TM gives ZnNbF6 in Fm-3m, cubic (under biaxial strain of -1% in the (001) plane) a calculated E_gap of 0.00 eV.